DFT results

According to PET-OMat-S (machine-learned potential), MgNiN (No. 123) has a K0 of 132 GPa.

At the PET-OMAD-S+D3(BJ) (machine-learned potential) level, Ca₂MgAsBi (No. 36) shows a K0 of 42 GPa.

According to DFT (PBEsol), HfTi₂N₂ (No. 71) has a K0 of 214 GPa.

According to MACE-MPA-0 (machine-learned potential), HgZn2S2Se (R3m) has a K0 of 54 GPa.